DFT results

* Cu4Zr3Pd in Im-3m: PET-OMat-S (machine-learned potential) (remark: doubtful: the cell and its end members may not have kept one structure) CuZr–CuPd mixing energy (Pm3̄m endmembers as reference) 8.716 meV atom⁻¹
* Cu₂ZrPd in #123: r2SCAN meta-GGA (remark: doubtful: it includes the strain energy of another functional's geometry) CuZr–CuPd mixing energy (Pm3̄m endmembers as reference) -3.972 meV atom⁻¹